[PET-OMAD-S (machine-learned potential)] In3AuSb4 (I-42m) (remark: without LO-TO splitting): highest optical phonon frequency at Γ = 170 cm⁻¹
[SevenNet-l3i5 (machine-learned potential)] zirconium titanium copper oxide (ZrTi₂CuO) (I4/mcm): C44 = 32.87 GPa, Poisson's ratio νH in the Hill approximation = 0.364
[DFT (r2SCAN)] sodium barium platinum oxide (Na₂BaPtO₄) (I4̄m2): volume per atom = 15.3 Å³/atom
[vdW-DF2] rubidium lithium hafnium selenide (Rb₂Li₂HfSe₄) (C222): directional harmonic mean hole mass ⟨1/mh*⟩⁻¹ = 1.027 m0
[evGW0@r²SCAN] RbKZnO2 (I4mm): calculated smallest direct gap = 4.509 eV
[DFT (LDA)] zinc silicon nitride (R3̄m), +1% uniaxial strain along [11-20]: total energy per atom referenced to zero strain = 1.325 meV/atom, longitudinal stress in uniaxial tension (+) or compression (−) = 5.004 GPa
[DFT (r2SCAN)] intermetallic Ta₂TiW₅ (Pmm2): density = 16.56 g/cm³, mean nearest-neighbour distance = 2.611 angstrom, a = 5.111 angstrom, unit cell dimension b = 5.123 angstrom, unit-cell parameter c = 5.089 angstrom, Ti-site bond length averaged over the 14 nearest neighbours = 2.969 angstrom
[PET-OMat-S (machine-learned potential)] calcium iron silicide (CaFe₂Si₂) (I4/mmm), +2% uniaxial strain along [100]: frequency of the lowest Γ-point optical mode (negative values denote imaginary frequencies) = 188.5 cm⁻¹
[hybrid DFT (HSE06)] phenacite-type germanium nitride: calculated bandgap energy = 3.76 eV
[SOGGA] GeO₄Sn₃ (Pm) (remark: doubtful: it includes the strain energy of another functional's geometry): enthalpy of formation = -1.21 eV per atom
[MACE-MPA-0 (machine-learned potential)] rubidium thallium selenide (RbTlSe) (R3m): volume per atom = 39.3 Å³/atom
[DFT-PBEsol] InScO2 (R-3m): volume per atom = 15.2 Å³/atom
[HISS] strontium metatantalate (C2/m), on the lattice of CaTa2O6: calculated bandgap energy = 6.58 eV [expt.: unstrained SrTa2O6 (phase not stated): band gap = 4.4 eV (powder)]
[DFT (LDA)] scandium monogermanide (Cmcm), +1.6% biaxial strain in the (001) plane, other dimensions held: electronic density of states near the Fermi level (within about 0.2 eV) = 0.501 states/eV per atom, average band velocity magnitude at EF = 4.450 10⁵ m/s, total energy per atom referenced to zero strain = 6.702 meV/atom, avg. in-plane stress (+ = tension) = 3.755 GPa
[DFT-PBEsol] CN₃TaZr₃ (Pmm2): calculated bandgap energy = 0.00 eV
[PET-OMAD-S (machine-learned potential)] tantalum niobium carbide (Ta₄Nb₂C₃) (P3m1): enthalpy of formation = -0.62 eV per atom